Computed values

According to MACE-MPA-0 (machine-learned potential), TaTiSi2C4 (space group P3m1) (remark: without LO-TO splitting) has an ω_max(Γ) of 730 cm⁻¹.